First-principles data

A neutral La-site vacancy (V_{La}) in La2O6RuSr in R-3 (30-atom cell, from the pure elements) was studied in MACE-MPA-0 (machine-learned potential), where its formation energy equals 6.6 eV. Within SOGGA, a neutral Li interstitial in Ba2Zr6O13 in C2/m (42-atom cell, from the pure elements) (remark: doubtful: it includes the strain energy of another functional's geometry) is found to have a formation energy of 0.3 eV.